| Formula | System | Functional | Remark | Electron affinity (from the bulk band edge, mean of both faces) [eV] |
|---|---|---|---|---|
| unsupported 7-cation-layer ZrO2 (011) slab cleaved from the centrosymmetric orthorhombic Pbcn phase | 5.0 x 5.6 x 5.2 Å reference cell for hkl, uncovered surfaces | HSE06 on r2SCAN+rVV10 geometries | not checked against measurements; the Pbcn crystal isn't quite a minimum; it may have no barrier to the lower form; only metastable; the k-mesh can miss a band edge | 0.87 |